First-principles data

Q: What does DFT-r2SCAN give for a neutral vacant copper site (site 1 of 2) in tetragonal Cu4ScY5 in P4/mmm, no. 123 (cell size N_atoms = 40)?
A: The near-Fermi-level density of states (DOS, window half-width ≈ 0.4 eV) is 0.932 states/eV per atom.

Q: What does DFT-r2SCAN give for arsenic incorporated on the sulfur sublattice (site 1 of 2) in 4Hb-tantalum disulfide (1-in-24 replacement)?
A: The near-Fermi-level density of states (DOS, window half-width ≈ 0.4 eV) is 0.491 states/eV per atom.

Task: estimate the vdW-DF2 result for hexagonal B3Ru2 in P6_3/mmc, no. 194.
Answer: near-Fermi-level density of states (DOS, window half-width ≈ 0.4 eV) 0.210 states/eV per atom

Q: What does PBEsol+DMFT give for a (110) slab of tetragonal Co4Cr in I4/m, no. 87 (t_film = 3.9 Å)?
A: The computed E_g is 0.0 eV.

Task: estimate the DFT (LDA) result for a (010) slab of monoclinic Be2MgSe3 in Cc, no. 9 (t_film = 5.8 Å).
Answer: electron affinity χ 3.3 eV

Q: What does DFT-PBEsol give for the (10-11) surface of HfTi6Sn4 in R-3m (4.8 Å film)?
A: The work function Φ is 4.0 eV.

Q: What does DFT-r2SCAN give for a (11-20) slab of hexagonal IrRu in P-6m2, no. 187 (t_film = 6.8 Å)?
A: The average nearest-neighbor distance is 2.562 angstrom, the film thickness (nucleus to nucleus) is 5.185 angstrom and the separation of the closest pair of atoms is 2.507 angstrom.

Task: estimate the DFT-HSE06 result for a (10-11) slab of hexagonal BPt2 in P6_3/mmc, no. 194 (t_film = 4.9 Å) (remark: doubtful: it includes the strain energy of another functional's geometry).
Answer: surface energy 1.1 J/m^2

Task: estimate the DFT-r2SCAN result for a (101) slab of tetragonal AlCoFe4 in P4/mmm, no. 123 (t_film = 10.7 Å).
Answer: near-Fermi-level density of states (DOS, window half-width ≈ 0.2 eV) 0.546 states/eV per atom, spin polarisation of the electronic states near the Fermi level -46.63 % and largest local spin magnetic moment μ_spin 3.154 μ_B

Q: What does r²SCAN+SOC give for a (110) slab of tetragonal Hf3Rh2Ta in P4/mmm, no. 123 (t_film = 6.9 Å) (remark: doubtful: it includes the strain energy of another functional's geometry)?
A: The surface energy is 2.0 J/m^2.

Q: What does BEEF-vdW give for germanium incorporated on the arsenic sublattice in monoclinic AsSbSe2Y4 in P2/m, no. 10 (1-in-4 replacement) (remark: doubtful: it includes the strain energy of another functional's geometry)?
A: The ΔE_sub is 1.0 eV.

Task: estimate the DFT-r2SCAN result for Ta2WCo9 in P-3m1.
Answer: near-Fermi-level density of states (DOS, window half-width ≈ 0.4 eV) 0.771 states/eV per atom

Q: What does DFT-PBEsol give for hexagonal BP2Ru3Sc3 in P-62m, no. 189?
A: The incompressibility is 191 GPa.

Task: estimate the DFT-HSE06 result for a neutral vacant strontium site in rhombohedral HfP2Sr in R3m, no. 160 (cell size N_atoms = 28).
Answer: near-Fermi-level density of states (DOS, window half-width ≈ 0.4 eV) 0.199 states/eV per atom

Task: estimate the DFT-PBEsol result for hexagonal Hf6NiSe2 in P-62m, no. 189.
Answer: lowest Γ-point phonon frequency excluding acoustic modes (imaginary reported as negative) 83.12 cm⁻¹

Task: estimate the DFT (LDA) result for a neutral Ge vacancy (site 2 of 3) in Ba2MgAl3Ge4 in P-4m2 (30-atom cell, from the pure elements) (remark: doubtful: it includes the strain energy of another functional's geometry).
Answer: formation energy 1.0 eV

Task: estimate the DFT-r2SCAN result for La substituting for Ba in BaZn5 in Cmcm (1 in 4).
Answer: near-Fermi-level density of states (DOS, window half-width ≈ 0.4 eV) 0.355 states/eV per atom

Task: estimate the SevenNet-0 (machine-learned potential) result for neutral interstitial oxygen in tetragonal IrPd3 in I4/mmm, no. 139 (32-atom supercell, Ir-rich conditions).
Answer: formation energy 0.7 eV

Task: estimate the DFT-r2SCAN result for Sb substituting for Fe (next to 8 Fe) in Fe3Ge in Fm-3m (1 in 24).
Answer: length of lattice vector a 5.828 angstrom, average nearest-neighbor distance at the 8-coordinate dopant site 2.529 angstrom and relative change in volume per atom 3.980 %

Task: estimate the r²SCAN+rVV10 result for rhombohedral Ba2IrNiZn6 in R-3m, no. 166 (remark: doubtful: it includes the strain energy of another functional's geometry).
Answer: E_form -0.3 eV/atom

Task: estimate the DFT-PBEsol result for a (10-10) slab of hexagonal AsMoNi in P-62m, no. 189 (t_film = 10.3 Å).
Answer: near-Fermi-level density of states (DOS, window half-width ≈ 0.2 eV) 0.728 states/eV per atom

Q: What does DFT-r2SCAN give for a (101) slab of tetragonal BaBe2N2 in I4/mcm, no. 140 (t_film = 9.3 Å)?
A: The surface energy is 1.0 J/m^2.

Q: What does sX-LDA give for a 2D slab of scandium bromide?
A: The E_vac − E_VBM is 8.2 eV.

Task: estimate the DFT-HSE06 result for Sc substituting for Ca (9-fold site) in Ca2MgAsSb in Cmc21 (1 in 12).
Answer: computed max. energy gap near E_F 1.479 eV and computed highest occupied to lowest unoccupied eigenvalue gap 0.000 eV

Q: What does r²SCAN+rVV10 give for manganese incorporated on the magnesium sublattice (site 2 of 3) in orthorhombic Mg5Sb in Cmmm, no. 65 (1-in-30 replacement) (remark: doubtful: it includes the strain energy of another functional's geometry)?
A: The ΔE_sub is 0.3 eV.

Task: estimate the r²SCAN+D3(BJ) result for a neutral oxygen interstitial in monoclinic Cd3MgO8Sn2 in Pm, no. 6 (56-atom supercell, referenced to the pure elements).
Answer: formation energy 1.5 eV

Q: What does HSE12s give for the (010) surface of Y6PtZn5 in Cmmm (14.9 Å film)?
A: The computed E_g is 0.0 eV.

Q: What does DFT-PBEsol give for the (11-20) surface of TlMnSbI6 in P312 (7.5 Å film)?
A: The E_vac − E_VBM is 5.8 eV.

Q: What does DFT-HSE06 give for ruthenium incorporated on the silver sublattice in delafossite silver indium oxide (1-in-7 replacement) (remark: doubtful: differences from other cells or methods may come from unequal k-meshes, smearings or other settings)?
A: The largest local spin magnetic moment μ_spin is 1.745 μ_B.

Task: estimate the TPSS result for a 2D slab of monoclinic MoSTe3W in P2_1/m, no. 11 (2L).
Answer: E_vac − E_VBM 4.4 eV

Task: estimate the DFT-r2SCAN result for a neutral Au vacancy in AuNiSb in F-43m (24-atom cell).
Answer: near-Fermi-level density of states (DOS, window half-width ≈ 0.4 eV) 0.566 states/eV per atom

Task: estimate the PET-OMat-S (machine-learned potential) result for a (11-20) slab of hexagonal CuSbSr in P6_3/mmc, no. 194 (t_film = 6.7 Å).
Answer: surface energy 0.7 J/m^2